Computed values

Sr₄PbSe₅ (I4/m) / r²SCAN / density 5.164 g/cm³ / mean distance to the nearest neighbour 3.120 Å / lattice constant a 9.901 Å / lattice constant c 6.249 Å / mean distance from the Se site to its 6 nearest neighbours 3.129 Å
InAuCu₂Sn₈ (I4/mmm) / r²SCAN / density 7.689 g/cm³ / mean distance to the nearest neighbour 2.844 Å / lattice constant a 6.568 Å / lattice constant c 13.90 Å / mean distance from the In site to its 8 nearest neighbours 3.050 Å
Ba₃GeO₅ (P4̄3m) / r²SCAN / density 5.426 g/cm³ / mean distance to the nearest neighbour 2.188 Å / lattice constant a 5.570 Å / mean distance from the Ba site to its 6 nearest neighbours 2.727 Å [measured: Ba3GeO5 (tetragonal): density = 5.79 g/cm³]
ordered Mg₀.₅Cd₀.₅Se (I4̄2d) / r²SCAN / density 4.447 g/cm³ / mean distance to the nearest neighbour 2.594 Å / lattice constant a 6.033 Å / lattice constant c 12.09 Å / mean distance from the Se site to its 4 nearest neighbours 2.615 Å
Lu₂ZrN₂ (R3̄m) / r2SCAN+D3(BJ) / density 9.988 g/cm³ / mean distance to the nearest neighbour 2.304 Å / lattice constant a 3.315 Å / lattice constant c 24.58 Å / mean distance from the Lu site to its 3 nearest neighbours 2.301 Å
ordered In₀.₅Al₂.₅N₂Sb (R3) / r²SCAN / density 4.290 g/cm³ / mean distance to the nearest neighbour 2.015 Å / lattice constant a 6.173 Å / lattice constant c 19.33 Å / mean distance from the Sb site to its 4 nearest neighbours 2.625 Å
MgCdTe2 (P4/mmm) / r²SCAN / density 5.944 g/cm³ / mean distance to the nearest neighbour 3.010 Å / lattice constant a 4.257 Å / lattice constant c 6.042 Å / mean distance from the Te site to its 6 nearest neighbours 3.014 Å
Pb₂GeSi₂ (R3̄m) / r²SCAN / density 6.425 g/cm³ / mean distance to the nearest neighbour 2.529 Å / lattice constant a 3.744 Å / lattice constant c 69.39 Å / mean distance from the Pb site to its 4 nearest neighbours 3.288 Å
Ti₂ZrC₃ (Immm) / r²SCAN / density 5.526 g/cm³ / mean distance to the nearest neighbour 2.195 Å / lattice constant a 3.158 Å / lattice constant b 4.484 Å / lattice constant c 9.465 Å / mean distance from the Zr site to its 6 nearest neighbours 2.273 Å
ordered Mg₀.₇₅Cd₀.₂₅Se (R3̄m) / GGA-PBEsol / density 5.000 g/cm³ / mean distance to the nearest neighbour 2.741 Å / lattice constant a 3.890 Å / lattice constant c 38.10 Å / mean distance from the Cd site to its 6 nearest neighbours 2.800 Å
SrPtBi₂ (Cmmm) / GGA-PBEsol / density 10.00 g/cm³ / mean distance to the nearest neighbour 2.829 Å / lattice constant a 6.149 Å / lattice constant b 8.738 Å / lattice constant c 4.330 Å / mean distance from the Bi site to its 3 nearest neighbours 2.908 Å
Sr2NiP (Amm2) / r²SCAN / density 4.332 g/cm³ / mean distance to the nearest neighbour 2.634 Å / lattice constant a 4.199 Å / lattice constant b 4.525 Å / lattice constant c 10.69 Å / mean distance from the Sr site to its 13 nearest neighbours 3.481 Å
BaGaN (P4/nmm) / GGA-PBEsol / density 5.830 g/cm³ / mean distance to the nearest neighbour 2.166 Å / lattice constant a 3.944 Å / lattice constant c 8.096 Å / mean distance from the Ba site to its 5 nearest neighbours 2.822 Å
Ti₄ZrV₃Ge₄ (I4̄2m) / GGA-PBEsol / density 6.497 g/cm³ / mean distance to the nearest neighbour 2.582 Å / lattice constant a 5.109 Å / lattice constant c 14.22 Å / mean distance from V to its 8 nearest neighbours 2.589 Å / mean distance from Zr to its 8 nearest neighbours 2.626 Å
CuMg2AlS4 (I-42m) / r²SCAN / density 2.712 g/cm³ / mean distance to the nearest neighbour 2.319 Å / lattice constant a 5.476 Å / lattice constant c 10.92 Å / mean distance from Mg to its 4 nearest neighbours 2.432 Å
CaZnO2 (R-3m) / HSE / density 3.505 g/cm³ / mean distance to the nearest neighbour 1.910 Å / lattice constant a 3.579 Å / lattice constant c 17.61 Å / mean distance from the Ca site to its 6 nearest neighbours 2.381 Å
SnCd3SeTe3 (R3m) / GGA-PBEsol / density 7.160 g/cm³ / mean distance to the nearest neighbour 2.952 Å / lattice constant a 4.223 Å / lattice constant c 41.34 Å / mean distance from the Cd site to its first shell of neighbours 2.944 Å
MgTaNi₂ (P4/mmm) / r²SCAN / density 9.062 g/cm³ / mean distance to the nearest neighbour 2.618 Å / lattice constant a 3.086 Å / lattice constant c 6.209 Å / mean distance from the Ni site to its 14 nearest neighbours 2.859 Å
Ta₂RuV₂N₅ (P3m1) / r²SCAN / density 10.72 g/cm³ / mean distance to the nearest neighbour 2.102 Å / lattice constant a 2.862 Å / lattice constant c 13.86 Å / mean distance from the Ru site to its 6 nearest neighbours 2.288 Å
CaYRh₂ (Fm3̄m) / r²SCAN / density 7.090 g/cm³ / mean distance to the nearest neighbour 2.942 Å / lattice constant a 6.794 Å / mean distance from the Rh site to its 8 nearest neighbours 2.942 Å
RuOF (P3m1) / r2SCAN+rVV10 / density 6.452 g/cm³ / mean distance to the nearest neighbour 2.021 Å / lattice constant a 3.153 Å / lattice constant c 4.068 Å / mean distance from the O site to its 3 nearest neighbours 1.966 Å
TiCoCuIn (F4̄3m) / r²SCAN / density 8.325 g/cm³ / mean distance to the nearest neighbour 2.643 Å / lattice constant a 6.105 Å / mean distance from the Co site to its 8 nearest neighbours 2.643 Å
VMoS₄ (Pm) / r2SCAN+D3(BJ) / density 4.413 g/cm³ / mean distance to the nearest neighbour 2.353 Å / lattice constant a 5.505 Å / lattice constant b 3.169 Å / lattice constant c 6.217 Å / β of the conventional cell 107.3 °
titanium trialuminide (TiAl₃) (Pmmm) / r²SCAN / density 3.343 g/cm³ / mean distance to the nearest neighbour 2.720 Å / lattice constant a 2.958 Å / lattice constant b 3.931 Å / mean distance from the Ti site to its 12 nearest neighbours 2.820 Å [measured: TiAl3 (I4/mmm): density = 3.4 g/cm³]
Mg₄HfAg (P4/mmm) / GGA-PBEsol / density 5.215 g/cm³ / mean distance to the nearest neighbour 2.974 Å / lattice constant a 3.121 Å / lattice constant c 12.54 Å / mean distance from the Hf site to its 12 nearest neighbours 3.117 Å
Ca₆ZrSe₈ (Fm3̄m), -0.75% (001) biaxial strain / HSE / density 3.946 g/cm³ / mean distance to the nearest neighbour 2.833 Å / shortest distance from Ca to its first shell of neighbours 2.927 Å / longest distance from Ca to its first shell of neighbours 2.965 Å / strain normal to the (001) plane 0.301 %
In₂Al₄Se₅S (Cm) / r2SCAN+D3(BJ) / density 4.046 g/cm³ / mean distance to the nearest neighbour 2.439 Å / lattice constant a 17.32 Å / lattice constant b 3.772 Å / lattice constant c 9.923 Å / β of the conventional cell 104.6 °
ordered Mg₀.₅Hg₀.₅SnAsP (C2) / r²SCAN / density 5.269 g/cm³ / mean distance to the nearest neighbour 2.560 Å / lattice constant a 8.476 Å / lattice constant b 11.78 Å / lattice constant c 5.964 Å / β of the conventional cell 134.5 °
Mn3Pd2 (P4/mmm) / GGA-PBEsol (remark: not the ground state; doubtful) / density 9.204 g/cm³ / mean distance to the nearest neighbour 2.604 Å / lattice constant a 2.846 Å / lattice constant c 16.82 Å / mean distance from the Pd site to its first shell of neighbours 2.772 Å
BeHg2Se3 (Cmc21) / HSE / density 7.328 g/cm³ / mean distance to the nearest neighbour 2.377 Å / lattice constant a 12.30 Å / lattice constant b 7.120 Å / lattice constant c 6.699 Å / mean distance from Se to its nearest neighbour 2.236 Å
Ti₂FeSn₃ (Cmmm) / GGA-PBEsol (remark: not the ground state) / density 6.969 g/cm³ / mean distance to the nearest neighbour 2.748 Å / lattice constant a 5.597 Å / lattice constant b 9.491 Å / lattice constant c 4.554 Å / mean distance from the Ti site to its 10 nearest neighbours 2.783 Å
SnPb₃Ge₈ (Cm) / GGA-PBEsol / density 6.586 g/cm³ / mean distance to the nearest neighbour 2.557 Å / lattice constant a 7.465 Å / lattice constant b 12.97 Å / lattice constant c 7.477 Å / β of the conventional cell 113.0 °